[r2SCAN+D3(BJ)] In3P2As [C2], (100) surface, 18.9 Å film: E_surf = 0.83 J m⁻²